DFT results

We ran HSE06 at r2SCAN's lattice on the B(Si)–Se(Si) pair in silicon (C3v-symmetric defect, net charge +1) and found that its average B–Si bond length (3 bonds of the defect B, 64-site supercell) is 2.084 angstrom.